Q: What does PET-OMat-S (machine-learned potential) give for Ta2VNi6Zn3 (Cmmm, orthorhombic)?
A: The bulk modulus is 169 GPa.

Q: What does r²SCAN give for an aluminum dopant on a zinc site in zinc orthotitanate (Fd-3m, cubic) (1 in 8)?
A: The total spin moment per cell is 1 μ_B and the highest spin magnetic moment among all atomic sites is 0.355 μ_B.

Q: What does optB88-vdW give for SrCuBiSe3 (P2_1/m, monoclinic)?
A: The electron effective mass m* is 0.26 m₀.

Q: What does HISS give for Ta2Co3Si (P6_3/mmc, hexagonal)?
A: The computed band-gap energy is 0.00 eV.